Simulation summary

1. monoclinic Bi3PSe3 (P2_1/m, monoclinic): r2SCAN+rVV10 minimum bismuth–selenium bond distance d_min 2.66 Å, minimum bismuth–phosphorus bond distance d_min 2.75 Å
2. hexagonal Sr2Au6Sn3 (P-62m, hexagonal): DFT (r2SCAN) maximum ρλ over the transport axes 31.5 ×10⁻¹⁶ Ω m²
3. Rb2MnSnS4 (I-4): r2SCAN+rVV10 per-atom electron population of the occupied Rb(4p) states 6.0, occupied Rb 4p band centre relative to the VBM -10.66 eV, per-atom electron population of the occupied Mn(3d) states 5.3, occupied Mn 3d band centre relative to the VBM -2.58 eV, per-atom electron population of the occupied Sn(5s) states 1.2, occupied Sn 5s band centre relative to the VBM -8.65 eV
4. orthorhombic FrHCl2 (Immm, orthorhombic): r2SCAN+rVV10 shifted to the HSE06 gap a-axis refractive index at 589 nm 1.53, refractive index for 589 nm light polarised parallel to the b-axis 1.54, refractive index along the c axis at 589 nm 1.70
5. tetragonal Sc2ZrGa9 (P4/mmm, tetragonal): DFT (r2SCAN) free-carrier plasma frequency 6.24 eV, root-mean-square Fermi velocity 8.51 ×10⁵ m/s, resistivity–mean free path product (ρλ) 11.7 ×10⁻¹⁶ Ω m², minimum plasma energy ħω_p 6.19 eV, maximum Drude plasma frequency 6.26 eV, ρ × λ (best axis) 11.5 ×10⁻¹⁶ Ω m²
6. tetragonal La2Cu2AsO2Te (P4mm, tetragonal): DFT (r2SCAN) lightness in the CIE L*a*b* color space 56, CIELAB red-green coordinate a* -3, CIELAB yellow-blue coordinate b* -9, C* 9
7. orthorhombic Mg14ZnCrO16 (Pmmm, orthorhombic): r2SCAN+U computed band gap 0.57 eV
8. tetragonal Sc2RhIn (P4/mmm, tetragonal): DFT (r2SCAN) elastic constant C11 140 GPa, elastic constant C12 64.0 GPa, elastic constant C13 82.7 GPa, elastic constant C33 109 GPa, elastic constant C44 55.3 GPa, elastic constant C66 43.3 GPa